Computed values

4-nm-thick Be-doped Ga₁₇In₁₉N₃₆
functional: drift-diffusion with HSE06 capture coefficients and radiative matrix elements, and fixed Auger coefficients
η_int at 1000 A/cm²: 0.973 %

calcium–phosphorus complex in 8 nm thick Ga₁₉In₁₇N₃₆
functional: drift-diffusion with HSE06 capture coefficients and radiative matrix elements, and fixed Auger coefficients
η_int at 1000 A/cm²: 21.0 %